First-principles data

Pb2Si3C3Sn2 (R3m), on the lattice of Ge2Si3C3Sn2 by PBEsol => N(E) within ~0.2 eV of EF 0.227 states/eV per atom
Cu1 In4 (I4/mmm, #139) by WC => N(E) within ~0.2 eV of EF 0.453 states/eV per atom
Mn1 Ni1 Te2 (P-3m1, #164) by PBE => N(E) within ~0.2 eV of EF 0.562 states/eV per atom, mean Fermi speed 4.471 10⁵ m/s, spin polarization near the Fermi level 15.71 %, largest on-site spin moment 3.418 Bohr magnetons
vacancy-ordered double perovskite cesium hexachlorotungstate(IV) (Fm-3m, #225) by revPBE => N(E) within ~0.2 eV of EF 1.594 states/eV per atom
Ga4 N1 (Pm-3m, #221) by vdW-DF-C09 => N(E) within ~0.2 eV of EF 0.468 states/eV per atom
Ge2 In3 (C2/m, #12), lattice fixed to that of In3Sn2 by PBE => N(E) within ~0.2 eV of EF 0.489 states/eV per atom
CrFeBi2 (P-3m1), on the lattice of CrFeSb2 by optB88-vdW => N(E) within ~0.2 eV of EF 0.721 states/eV per atom, mean Fermi speed 3.606 10⁵ m/s, spin polarization near the Fermi level 32.19 %, largest on-site spin moment 2.581 Bohr magnetons
Co5 Pd1 (R32, #155), -2% uniaxial strain parallel to [1-100] by PBEsol => N(E) within ~0.2 eV of EF 0.884 states/eV per atom, spin polarization near the Fermi level -67.41 %, largest on-site spin moment 1.697 Bohr magnetons, energy relative to the unstrained structure 3.991 meV atom⁻¹, tension-positive uniaxial stress -5.950 GPa
delta′-niobium mononitride (P6_3/mmc, #194) by r2SCAN+rVV10 => N(E) within ~0.2 eV of EF 0.268 states/eV per atom, mean Fermi speed 4.728 10⁵ m/s
Fe2SeTe (P-6m2), -1.5% uniaxial strain along [1-100] by PBEsol => N(E) within ~0.2 eV of EF 0.983 states/eV per atom, spin polarization near the Fermi level -19.71 %, largest on-site spin moment 1.627 Bohr magnetons, energy relative to the unstrained structure 1.331 meV atom⁻¹, tension-positive uniaxial stress -1.696 GPa
Ge1 Ni2 Si3 Zr2 (Pm, #6) by PBEsol => N(E) within ~0.2 eV of EF 0.558 states/eV per atom
C3 Hf2 Ta1 (Immm, #71) by LDA => N(E) within ~0.2 eV of EF 0.237 states/eV per atom
Ti1 W1 Zn6 (P4/mmm, #123) by rev-vdW-DF2 => N(E) within ~0.2 eV of EF 0.351 states/eV per atom
2H-tantalum(IV) sulfide by r2SCAN+rVV10 => N(E) within ~0.2 eV of EF 0.710 states/eV per atom
zinc(II) oxide (P4/nmm, #129) by LDA (remark: doubtful) => N(E) within ~0.2 eV of EF 0.057 states/eV per atom
Mn2PtNi (Pmmm), +1% biaxial strain in the (001) plane by r2SCAN (remark: doubtful) => N(E) within ~0.2 eV of EF 1.292 states/eV per atom, mean Fermi speed 2.184 10⁵ m/s
Al2 As3 Ga3 N2 (R3m, #160), -2.25% uniaxial strain parallel to [0001] by PBE+D3(BJ) => N(E) within ~0.2 eV of EF 0.080 states/eV per atom
rocksalt vanadium mononitride by r2SCAN => N(E) within ~0.2 eV of EF 0.816 states/eV per atom, mean Fermi speed 4.517 10⁵ m/s
ordered Ta0.2Nb0.8N (Cm, #8), ε_biax = +3% in the (001) plane by rev-vdW-DF2 => N(E) within ~0.2 eV of EF 0.091 states/eV per atom
Mo1 N2 V1 (P-3m1, #164) by rSCAN => N(E) within ~0.2 eV of EF 0.479 states/eV per atom, mean Fermi speed 4.909 10⁵ m/s
NiP (P63/mmc), on the lattice of NiAs by AM05 => N(E) within ~0.2 eV of EF 0.642 states/eV per atom, mean Fermi speed 4.612 10⁵ m/s, largest on-site spin moment 0.000 Bohr magnetons
gadolinium bismuthide (Fm-3m, #225), ε_biax = -0.8% in the (111) plane by PBEsol (remark: doubtful: the average over energy may be far from the value at the Fermi level itself, and can even change the other way) => N(E) within ~0.2 eV of EF 0.182 states/eV per atom, mean Fermi speed 4.439 10⁵ m/s, spin polarization near the Fermi level -5.53 %
B1 C1 Cr1 (R-3m, #166) by vdW-DF-cx => N(E) within ~0.2 eV of EF 0.663 states/eV per atom
CoPt3Al6 (P3m1) by LDA => N(E) within ~0.2 eV of EF 0.310 states/eV per atom
Au1 Ga1 Te2 (P-3m1, #164) by PBEsol => N(E) within ~0.2 eV of EF 0.429 states/eV per atom, mean Fermi speed 7.576 10⁵ m/s
B2 Mo1 Ta1 (R-3m, #166) by WC => N(E) within ~0.2 eV of EF 0.327 states/eV per atom, mean Fermi speed 5.234 10⁵ m/s
B1 Ga1 N1 P1 (P3m1, #156) by optB88-vdW => N(E) within ~0.2 eV of EF 0.155 states/eV per atom, mean Fermi speed 12.05 10⁵ m/s
Hf1 Se1 Te1 (P3m1, #156), lattice fixed to that of PdTeSe by r2SCAN => N(E) within ~0.2 eV of EF 0.198 states/eV per atom, mean Fermi speed 5.166 10⁵ m/s
ordered W0.5Mo0.5Ru3 (P-6m2, #187) by PBE => N(E) within ~0.2 eV of EF 1.052 states/eV per atom
Hf1 O6 Ta2 (P-3m1, #164) by PBE => N(E) within ~0.2 eV of EF 0.269 states/eV per atom
B1 In1 Sb2 (P-4m2, #115), ε_biax = -2% in the (001) plane by r2SCAN => N(E) within ~0.2 eV of EF 0.088 states/eV per atom, energy relative to the unstrained structure 6.799 meV atom⁻¹, mean in-plane stress σ∥ (positive = tensile) -2.122 GPa
C3 Mo3 Sn2 Zr2 (P3m1, #156) by vdW-DF-cx => N(E) within ~0.2 eV of EF 0.657 states/eV per atom